| Formula | System | Method | Remark | Quadrupole coupling C_Q of ⁶⁷Zn [MHz] |
|---|---|---|---|---|
| melt-quenched amorphous InGaZnO$_4$ (quench rate 3 K/ps) | Zn atom (bonded to 4 O; 3.77 Å from the defect) at interstitial H (charge -1; as a hydroxyl; nearest metals Ga at 2.4 Å, Zn at 2.5 Å, Zn at 2.9 Å, Zn at 2.9 Å and Ga at 3.1 Å) | HSE06 on r2SCAN geometries | such values missed their lab check; a learned potential made the glass; metals trap two of the electrons, and in HSE06 such forms are almost never as stable as charge +1 | -24.7 |